Simulation summary

* bare Cu(111) surface relative to amorphous SiO2 with 4.1 OH nm⁻², initial uptake of RuO4 after the inhibitor pyrrole (100 Pa; a full layer wherever it stays), precursor pressure of 10 Pa: transition-state theory on r2SCAN+rVV10 (no better than guessing on published processes) (remark: this method missed its lab check on sticking probabilities; first steps on ideal surfaces, not a film's selectivity; one patch of a glass that a learned potential made; the limits are for a further step that takes 1 s or no time; the slab has a lower form; this approach missed its lab check on selectivity; uptake on Cu(111) is rough; uptake on SiO2 is rough) lower limit of log10 r_uptake(Cu(111)) − log10 r_uptake(SiO2) at 150 °C 11.3, lower limit of log10 r_uptake(Cu(111)) − log10 r_uptake(SiO2) at 250 °C 10.0, lower limit of log10 r_uptake(Cu(111)) − log10 r_uptake(SiO2) at 350 °C 9.1, orders of magnitude by which uptake on Cu(111) is faster than on SiO2 at 150 °C, upper limit 23.4, orders of magnitude by which uptake on Cu(111) is faster than on SiO2 at 250 °C, upper limit 22.0, orders of magnitude by which uptake on Cu(111) is faster than on SiO2 at 350 °C, upper limit 21.1